Computed values

Crystal  Space group  Case  Functional  Remark  Result
Mo  Im-3m  S on Mo's site, 108-site supercell  r²SCAN  not checked against measurements  energy gain relative to interstitial sulfur, with any replaced host atom returned to the bulk 2.58 eV
ruthenium  P6_3/mmc  boron at an interstitial site (B_i), 96-atom host supercell  r²SCAN  not checked against measurements  energy gain over off-centre boron on a vacant ruthenium site, with any replaced atom transferred to the bulk 1.06 eV